When ScAuZn (Cmcm) (in the unit cell of ScPdZn) is calculated with AM05, the density of states within about 0.2 eV of the Fermi level is 0.420 states/eV per atom.